First-principles data

Within r2SCAN, Na₂EuF₆ (Amm2) is found to have an energy of formation of -3.1 eV per atom.
Within r²SCAN+U, MgZn2Ti3O8 (C2/m) is found to have an energy of formation of -2.8 eV per atom.
Within r2SCAN, La₆AgSn (I4/mmm) is found to have an energy of formation of -0.3 eV per atom.
Within r2SCAN, Sc₃ZrAu₄ (R3̄m) is found to have an energy of formation of -0.8 eV per atom.
Within r2SCAN, Ni₅PtSn₂ (I4/mmm) is found to have an energy of formation of -0.2 eV per atom.
RuSbO4 (P21/c) was studied in r2SCAN, where its energy of formation equals -1.4 eV per atom.
As measured, Mo2B (I4/mcm) has a formation enthalpy of -0.369 eV/atom (tetragonal). Within r2SCAN, tetragonal Mo2B (I4/mcm) is found to have an energy of formation of -0.3 eV per atom.
Within r2SCAN, BaCaGe (P4/nmm) is found to have an energy of formation of -0.7 eV per atom.
AuGa₄S₇ (Pmn2₁) was studied in r²SCAN+rVV10, where its energy of formation equals -0.6 eV per atom.
Within r2SCAN, Ti₂FePd₉ (P4/mmm) is found to have an energy of formation of -0.5 eV per atom.
Tl₄S₃ (P2₁/c) was studied in r²SCAN+rVV10, where its energy of formation equals -0.4 eV per atom.
Within r²SCAN+rVV10, Tl2AgYBr6 (P21/c) is found to have an energy of formation of -1.3 eV per atom.